- Ge5Si9 [No. 160]: AM05 conduction-band effective mass 0.28 m_0
- Sn3Ge3N8 [Pm]: LDA conduction-band effective mass 0.17 m_0